* the reaction SiClF2* → SiF2* + Cl* on Si-terminated Mo3Si(110): r2SCAN+rVV10//rev-vdW-DF2 (remark: the same calculation in rev-vdW-DF2 missed its lab check) energy barrier for the surface reaction from the adsorbed initial state 0.49 eV
* CH₂CCH* → CH₂CC* + H* on Cu(111): RPBE//rev-vdW-DF2 energy barrier for the surface reaction from the adsorbed initial state 1.47 eV
* reaction cyclo[C(CH2CH3)CH2CH2CHCH]* → EtCpH* + H* on Ni-terminated δ-Ni2Si(100) (axes b < a < c), EtCpH: 1-ethylcyclopentadiene: rev-vdW-DF2 (remark: this method missed its lab check) energy barrier for the surface reaction from the adsorbed initial state 0.20 eV
* AlH(N(CH₃)₂)* → Al(N(CH₃)₂)* + H* on the Al/Ir-terminated IrAl(110) surface: RPBE//rev-vdW-DF2 (remark: a bond is so stretched that an adsorbate may be little more than its pieces) energy barrier for the surface reaction from the adsorbed initial state 0.15 eV
* CHC* → C2* + H* on the Si-terminated tetragonal MoSi₂(112) surface: r2SCAN+rVV10//rev-vdW-DF2 (remark: the same calculation in rev-vdW-DF2 missed its lab check) energy barrier for the surface reaction from the adsorbed initial state 2.27 eV
* reaction C2H6* → 2 CH3* on Si/Ti-terminated C54-TiSi2(131) (axes a < b < c): RPBE//rev-vdW-DF2 energy barrier for the surface reaction from the adsorbed initial state 2.52 eV, transition-state energy referenced to the vapor-phase reactant 2.47 eV
* ring opening of cyclic C6* to a C6* chain on the Ir(111) surface, chain-C6: a chain of bare carbon atoms, ring-C6: a ring of bare carbon atoms: rev-vdW-DF2 (remark: this method missed its lab check) energy barrier for the surface reaction from the adsorbed initial state 1.45 eV
* HCHO(ads) → CH₂(ads) + O(ads) on Si-terminated IrSi(011) (axes b < a < c): r2SCAN+rVV10//rev-vdW-DF2 (remark: the same calculation in rev-vdW-DF2 missed its lab check) energy barrier for the surface reaction from the adsorbed initial state 1.35 eV, transition-state energy referenced to the vapor-phase reactant -0.82 eV
* reaction Ru(CH2CHCH2)2(cod)* → Ru(CH2CHCH2)(CH2CHCH)(cod)* + H* on Ru(0001), cod: 1,5-cyclooctadiene: RPBE//rev-vdW-DF2 (remark: it probably has a faster way to split; the reactant is unbound in this method, so this means little) energy barrier for the surface reaction from the adsorbed initial state 0.24 eV
* dissociation of adsorbed Cu(CH₃CH(CH₂)CH₃) into adsorbed Cu and adsorbed CH₃CH(CH₂)CH₃ on Al-terminated θ-CuAl₂(001): RPBE//rev-vdW-DF2 energy barrier for the surface reaction from the adsorbed initial state 0.49 eV
* F–H bond cleavage in adsorbed HF on Rh(111), leaving F* and H*: rev-vdW-DF2 (remark: this method missed its lab check) energy barrier for the surface reaction from the adsorbed initial state 0.57 eV, transition-state energy referenced to the vapor-phase reactant 0.38 eV
* cleavage of chlorine from surface-bound AlCl₂I, with AlClI and Cl both staying adsorbed, on Al₃Ti(110) terminated by aluminum: rev-vdW-DF2 (remark: this method missed its lab check) energy barrier for the surface reaction from the adsorbed initial state 0.20 eV, transition-state energy referenced to the vapor-phase reactant -2.00 eV